- Ge(100)-(2×1) with the dangling bond of each dimer atom saturated by H, band of the C-C stretch of CH3 bonded to C (mixed with the rock of CH3 bonded to C; the higher in wavenumber of 2 such; one mode per cell) at the reacting site after the step Ge-H* + Hf(NEtMe)4 → Ge-Hf(NEtMe)3* + HNEtMe, 1.3 nm² cell: rev-vdW-DF2 (remark: not checked against measurements; the product may have lower forms) IR intensity per cell with the field normal to the surface 2.6 km/mol
- fully OH-covered Si-face 4H-SiC(0001) surface (one OH on each surface Si), band of the rock of CH3 bonded to Si (mixed with the antisymmetric Si-C stretch of CH3 bonded to Si; the 2nd highest in wavenumber of 3 such; 2 modes per cell) at the reacting site after the step O-H* + SiMe3(NMe2) → O-SiMe3* + HNMe2, 1.0 nm² cell: DFT-PBEsol (remark: not checked against measurements; an idealized termination; the product may have lower forms; rough, from few k-points) IR band intensity per simulation cell (sum over both field directions parallel to the surface) 97 km/mol
- clean Ru(0001) surface, band of the skeletal bend at N bonded to two C and two Ru (mixed with the antisymmetric Ru-N stretch of N bonded to two C and two Ru; skeletal bend at Ru bonded to N and 9 Ru; the lower in wavenumber of 2 such; one mode per cell) at the reacting site after the step Ti(NMe2)4 → Ti(NMe2)3* + NMe2*, 1.0 nm² cell: rev-vdW-DF2 (remark: not checked against measurements; the product may have lower forms) IR intensity per cell with the field normal to the surface 0.1 km/mol
- amorphous SiO2 slab bearing 4.1 OH per square nanometer of surface, band of the bend of OH bonded to Si (one mode per cell) at the reacting site before the step O-H* + (O)2HfCl2* → (O)3HfCl* + HCl (earlier: HfCl4 binds at O-H and loses Cl as HCl, then the grafted group loses Cl as HCl to another O-H), 1.5 nm² cell: rev-vdW-DF2 (remark: not checked against measurements; one small patch, and a learned potential made the glass) IR intensity per cell with the field normal to the surface 21 km/mol
- amorphous InGaZnO4 slab bearing 6.9 OH per square nanometer of surface, band of the Al-Cl stretch of Cl bonded to Al (one mode per cell) at the reacting site before the step O-H* + O-AlCl2* → (O)2AlCl* + HCl (earlier: AlCl3 monomer binds at O-H and loses Cl as HCl), 1.2 nm² cell: rev-vdW-DF2 (remark: not checked against measurements; one small patch, and a learned potential made the glass; other bonds also changed, which the equation doesn't show) IR intensity per cell with the field normal to the surface 41 km/mol
- β-Si3N4(0001) surface terminated with 6.0 NH2 and 6.0 NH per nm², band of the Mo-N stretch of NH2 bonded to Mo (one mode per cell) at the reacting site after the step N-MoF5* + NH3 → N-MoF4(NH2)* + HF (earlier: MoF6 binds at N-H and loses F as HF; one surface proton had also moved), 1.5 nm² cell: DFT-PBEsol (remark: not checked against measurements; the product may have lower forms) IR intensity per cell with the field normal to the surface 29 km/mol
- otherwise H-saturated Si(110) surface, band of the Ge-H stretch of GeH3 bonded to Si (4 modes per cell) at the reacting site after the step Ge2H6(g) → GeH3* + GeH3* (at two top atoms that face each other across a trough (bare Si and bare Si)), 1.3 nm² cell: rev-vdW-DF2 (remark: not checked against measurements; the product may have lower forms) IR intensity per cell with the field normal to the surface 55 km/mol
- NH2/H-terminated GaN(10-10) (one NH2 on each surface Ga, one H on each surface N), band of the N-H stretch of weakly hydrogen-bonded NH bonded to three Ga (one mode per cell) at the reacting site after the step N-H* + SiMe3(NMe2) → N-SiMe3* + HNMe2, 1.0 nm² cell: DFT-PBEsol (remark: not checked against measurements; another conformer than in r2SCAN+rVV10; the product may have lower forms; rough, from few k-points) IR band intensity per simulation cell (sum over both field directions parallel to the surface) 130 km/mol
- surface-hydroxylated α-Al2O3(0001) with bridge-bonded OH at an areal density of 15.3 nm⁻², band of the Si-O stretch of O bonded to two Al and Si (mixed with the bend of OH bonded to two Al; skeletal bend at Si bonded to three C and O; one mode per cell) at the reacting site before the step O-SiMe3* + AlMe3 → O-AlMe2* + SiMe4 (earlier: SiMe3(NMe2) binds at O-H and loses NMe2 as HNMe2), 1.4 nm² cell: DFT-PBEsol (remark: not checked against measurements; rough, from few k-points) IR band intensity per simulation cell (sum over both field directions parallel to the surface) 68 km/mol
- bare Rh(111), band of the C-H stretch of CH bonded to two C and Rh (the lower in wavenumber of 2 such; one mode per cell) at the reacting site before the step C5H5* + H* → CpH (earlier: CpH dissociates at a bond to H), 1.0 nm² cell: DFT-PBEsol (remark: not checked against measurements) IR intensity per cell with the field normal to the surface 0.1 km/mol
- hydroxylated m-HfO2(-111) surface (OH coverage: 2.3 nm⁻² terminal, 2.3 nm⁻² bridging), band of the bend of OH bonded to Al and Hf (the higher in wavenumber of 2 such; one mode per cell) at the reacting site after the step O-H* + AlEt3 → O-AlEt2* + C2H6, 1.3 nm² cell: rev-vdW-DF2 (remark: not checked against measurements; the product may have lower forms) IR intensity per cell with the field normal to the surface 69 km/mol
- Ir(111), with a quarter layer of O in fcc hollows (2×2), band of the scissor of CH2 bonded to C and Ir (mixed with the antisymmetric deformation of CH3 bonded to Pt; one mode per cell) at the reacting site after the step Pt(MeCp)Me3 → C9H15Pt* + H* (Pt(MeCp)Me3 dissociates at a C-H bond of the ring's methyl), 1.0 nm² cell: rev-vdW-DF2 (remark: not checked against measurements; the product may have lower forms) IR intensity per cell with the field normal to the surface 2.5 km/mol
- MgO(111) bearing 13.1 bridging OH per nm², band of the symmetric C-H stretch of CH3 bonded to N (one mode per cell) at the reacting site after the step O-H* + Hf(NMe2)4 → O-Hf(NMe2)3* + HNMe2, 0.9 nm² cell: DFT-PBEsol (remark: not checked against measurements; the product may have lower forms) IR intensity per cell with the field normal to the surface 44 km/mol
- clean Mo(110) surface, band of the antisymmetric Mo-O stretch of O bonded to three Mo (the lower in wavenumber of 2 such; one mode per cell) at the reacting site after the step OMe* → O* + CH3* (earlier: OMe is adsorbed alone), 1.1 nm² cell: r2SCAN+rVV10 (remark: not checked against measurements; the product may have lower forms) IR intensity per cell with the field normal to the surface 0.0 km/mol
- hydroxylated (-111) surface of monoclinic ZrO2 with 4.5 bridging OH groups per nm², band of the bend of OH bonded to two Zr (the lower in wavenumber of 2 such; one mode per cell) at the reacting site before the step O-H* + O-HfCl3* → (O)2HfCl2* + HCl (earlier: HfCl4 binds at O-H and loses Cl as HCl), 1.3 nm² cell: r2SCAN+rVV10 (remark: not checked against measurements) IR intensity per cell with the field normal to the surface 15 km/mol
- AlN(10-10), with one OH on each top Al and one H on each top N, band of the Al-O stretch of OH bonded to Al (mixed with the bend of OH bonded to Al; motion of the slab's own bonds; 4 modes per cell) at the reacting site before the step O-H* + MoO2Cl2 → O-MoO2Cl* + HCl, 0.9 nm² cell: DFT-PBEsol (remark: not checked against measurements) IR intensity per cell with the field normal to the surface 190 km/mol